Simulation summary

[PBE] ordered ZrS1.5Te0.25Se0.25, sheet (remark: doubtful: it includes the strain energy of another functional's geometry): energy of mixing from Zr2S3Se and Zr2S3Te as such sheets = 0.815 meV/atom